When a Ti_Cr center in Cr2CuSe4 in I4_1/amd (1 of 8 replaced) is calculated with r2SCAN (remark: doubtful: it includes the strain energy of another functional's geometry), the ΔE_sub is -1.53 eV.

When Al substituting for In (site 3 of 4) in In4GaAs2Sb3 in Cm (1 in 12) is calculated with PBEsol, the ΔE_sub is -0.21 eV.

We ran PBE on Cs substituting for Rb (site 2 of 3) in Rb3CuO2 in P21/c (1 in 12) (remark: doubtful: it includes the strain energy of another functional's geometry) and found that its ΔE_sub is 0.09 eV.

When an I_Te center in RuTe2 in Pa-3 (1 of 16 replaced) is calculated with PBE, the ΔE_sub is 0.79 eV.

We ran PBEsol on Cl substituting for Te in PtBiTe in P213 (1 in 8) and found that its ΔE_sub is 0.42 eV.

When Sb substituting for Te in CuBiOTe in P4/nmm (1 in 8) is calculated with PET-MAD-S 1.6 (machine-learned potential), the ΔE_sub is 0.82 eV.

When an O_N center in AlHf3N in Cmcm (1 of 6 replaced) is calculated with rSCAN (remark: doubtful: it includes the strain energy of another functional's geometry), the ΔE_sub is -1.33 eV.

When Bi substituting for Hg (site 1 of 3) in Cd3Hg3STe5 in Cm (1 in 9) is calculated with LDA (remark: doubtful: it includes the strain energy of another functional's geometry), the ΔE_sub is 0.81 eV.

When a Si_As center in AsNa3Se3 in P2_13 (1 of 4 replaced) is calculated with PET-OMat-S (machine-learned potential), the ΔE_sub is 0.13 eV.

We ran PBEsol on a Si_Ga center (site 2 of 3) in ordered PtAl0.25Ga1.75 in P-43m (1 of 28 replaced) (remark: doubtful) and found that its ΔE_sub is 0.00 eV.

When an As_Se center in MoSSe in P-6m2 (1-in-8 doping, with +2% equibiaxial strain parallel to (0001)) is calculated with LDA (remark: doubtful: it includes the strain energy of another functional's geometry), the ΔE_sub is 1.52 eV.

When a N_O center (next to 1 Si) in sillimanite (Al2O5Si) (1 of 20 replaced) is calculated with SevenNet-0+D3(BJ) (machine-learned potential), the ΔE_sub is 5.29 eV.

When a Ta_Zr center in Cl4N4SnTiZr2 in Fmm2 (1 of 6 replaced) is calculated with PBE (remark: doubtful: it includes the strain energy of another functional's geometry), the ΔE_sub is 1.26 eV.

We ran PBE on Bi substituting for Te (site 1 of 3) in WMoSTe3 in P3m1 (1 in 12) (remark: doubtful: it includes the strain energy of another functional's geometry) and found that its ΔE_sub is 1.32 eV.

We ran PBEsol on a Zr_Hf center in ordered Hf0.5Ti0.5Si2 in F222 (1 of 6 replaced) and found that its ΔE_sub is -0.09 eV.

We ran LDA on Ge substituting for As in B3As2Sb in Imm2 (1 in 10) (remark: doubtful) and found that its ΔE_sub is 0.74 eV.

When S substituting for N in Zr4C3N in R-3m (1 in 4) is calculated with PBEsol, the ΔE_sub is 1.51 eV.

We ran PET-OMat-S+D3(BJ) (machine-learned potential) on a Si_Al center in AlIn2N4Sc in P-42m (1 of 4 replaced) and found that its ΔE_sub is 0.07 eV.

When a Pb_Sb center in Br3Sb in R-3 (1 of 8 replaced) is calculated with PBE+D3(BJ), the ΔE_sub is 0.09 eV.

When Ca substituting for Li in NaLiN2O6 in R-3 (1 in 4) is calculated with SevenNet-l3i5 (machine-learned potential), the ΔE_sub is -2.55 eV.

We ran LDA on a Ba_La center in AlLaTe3 in I-4m2 (1 of 5 replaced) (remark: doubtful: it includes the strain energy of another functional's geometry) and found that its ΔE_sub is 0.97 eV.

We ran PBEsol on a Pt_Co center (site 4 of 4) in ordered CoGe0.125Si0.875 in R3 (1 of 16 replaced) and found that its ΔE_sub is 0.59 eV.

We ran MACE-MPA-0 (machine-learned potential) on a Mg_Au center (next to 8 Cu and 4 Pd) in Au2Cu5Pd in P4/mmm (1 of 8 replaced) and found that its ΔE_sub is -0.71 eV.

When an I_Se center in ordered InSe0.5S0.5 in R3m (1 of 7 replaced) is calculated with PBEsol+D3(BJ) (remark: doubtful: it includes the strain energy of another functional's geometry), the ΔE_sub is 0.51 eV.

We ran PET-MAD-S 1.6 (machine-learned potential) on a Cl_Se center (site 1 of 3) in ordered HfSe1.5Te0.5 in P3m1 (1 of 12 replaced) (remark: doubtful: it includes the strain energy of another functional's geometry) and found that its ΔE_sub is -0.86 eV.

We ran r2SCAN on a Ga_Si center (site 1 of 4) in C5GeSi6 in Pmm2 (1 of 24 replaced) and found that its ΔE_sub is 0.32 eV.

When B substituting for Si (site 3 of 6) in SiGe in P1 (1 in 12) is calculated with PET-OMAD-S (machine-learned potential), the ΔE_sub is 0.54 eV.

We ran PBE on a P_Se center in S2Se2VW in P-6m2 (1 of 8 replaced) (remark: doubtful: it includes the strain energy of another functional's geometry) and found that its ΔE_sub is 1.30 eV.

When C substituting for N (site 8 of 8) in Si5GeN8 in Cc (1 in 16) is calculated with PBEsol, the ΔE_sub is 3.90 eV.

When Ge substituting for Si in SrSi2 in P4132 (1 in 16) is calculated with PET-MAD-S 1.6 (machine-learned potential), the ΔE_sub is -0.09 eV.

We ran PET-OMat-S (machine-learned potential) on a Ca_La center (site 1 of 3) in Cs3I4La3Si2 in Cc (1 of 6 replaced) and found that its ΔE_sub is 0.14 eV.

When Bi substituting for Ge (next to 4 Si) in SnSi2Ge3 in P3m1 (1 in 12) is calculated with SevenNet-l3i5 (machine-learned potential), the ΔE_sub is 1.08 eV.